formula; symmetry; system; theory; remark; result
Ti2AlC; P63/mmc; F trapped at a vacancy of Ti, F next to 3 Ti, one Al atom moved from its own site to a site of Ti; r2SCAN+rVV10 on rescaled r2SCAN geometries; "not checked against measurements; the lone vacancy reconstructs, with one Al atom moved from its own site to a site of Ti"; "binding energy of interstitial fluorine to the vacancy excluding ZPE (positive for attraction) 1.91 eV; F–vacancy binding energy (relative to interstitial F, positive for attraction, with r2SCAN ZPE correction) 1.90 eV"
atomic I adsorbed on Si-terminated C54-TiSi2(111) precovered with 10.3 CH3 per nm²; -; 1.36 nm² cell; rev-vdW-DF2; "the surface itself rearranges; the layer rearranges into a higher form than its reference, and a lower one may exist; the layer has a lower arrangement that the search missed; may include a further rebuilding of the surface"; "net charge of the adsorbed species by Bader analysis -0.47 e; Δφ on adsorption 0.55 eV; top harmonic vibrational frequency of the adsorbed species 79 cm-1"
ordered Hf0.5Zr0.5O2; Pc; Si-C pair (SiHf–CO), polar orthorhombic phase, Hf and Zr in alternate (001) planes, charge -1, spin 1/2, on the O site with 2 Hf and 2 Zr at a mean 2.19 Å, about C1 symmetry, nucleus: Hf with 6 O at 2.04 to 2.36 Å and 1 C at 2.35 Å, 2.35 Å from the atom with the most spin; HSE06; "this charge is never the stable one; the isotropic part lacks core polarization"; "¹⁷⁷Hf isotropic hyperfine parameter a_iso 68.0 MHz; ¹⁷⁷Hf dipolar HFC A_dip (A∥ = A_iso + 2A_dip) 9.49 MHz"
Cl-for-O substitution in amorphous Ga-Zn oxide with 5 Ga to every 1 Zn; -; charge -1, as a chloride ion, with two electrons trapped near it, with Cl bonded to Ga at 2.34 Å, Ga at 2.63 Å; r²SCAN; "a learned potential made the glass; the ion has left its site, so it's more like an interstitial near a neutral vacancy"; "highest defect-mode frequency in the harmonic, fixed-host approximation 273 cm-1; AIM charge q(Cl) of that atom -0.69 e"